monoclinic CsLiCrO₄ in #14 by r2SCAN meta-GGA → shear elastic modulus 11 GPa, Young's modulus of elasticity 29 GPa
triclinic BaGa₂SiSe₆ in #1 by HISS → calculated HISS band gap 3.47 eV, calculated Eg^dir − Eg (HISS) 0.20 eV [expt.: BaGa2SiSe6 (trigonal, R3): band gap 2.88 eV]
orthorhombic Dy₃GaS₆ in #36, (021)-oriented surface by r2SCAN+rVV10 → surface energy σ 0.78 J/m²
trigonal ZrTa₂C₃ in #164 by DFT (PBEsol) → average volume per atom 11.5 Å^3/atom
antiperovskite Ni₃ZnC by DFT (PBEsol) → bulk modulus 221 GPa
orthorhombic Cs₂CrO₄ in #62 by DD-r2SCANH with spin-orbit coupling → calculated band-gap energy 6.61 eV
CaIrSn in Pnma by r2SCAN+rVV10 → intraband plasma frequency for a-axis polarisation 3.66 eV, unscreened plasma frequency along b 4.87 eV, ħω_p,c 3.24 eV, largest principal plasma frequency 4.87 eV
monoclinic NaNiO₂ by the RPA on the spins' coupling (on r2SCAN+U's orbitals) → FM stabilisation energy in the random-phase approximation (RPA) -6 meV per magnetic atom
LaC in I4/mmm by r2SCAN+rVV10, with independent particles → imaginary part of the film's refractive index at 193 nm 1.28, film n at 193 nm 1.94
cubic Ba₂InTaO₆ in #225 by r2SCAN meta-GGA → density ρ 7.73 g/cm3, decomposition energy (negative if stable) -71 meV per atom, E_coh 6.13 eV per atom
MnSc2S4 in Fd-3m by r2SCAN meta-GGA → density ρ 3.04 g/cm3, decomposition energy (negative if stable) -15 meV per atom, E_coh 5.19 eV per atom [expt.: density 3.03 g/cm³ (spinel, X-ray density, X-ray diffraction)]
Bi5Se8 in F-43m, (111) surface by r2SCAN+rVV10 → surface energy σ 0.30 J/m²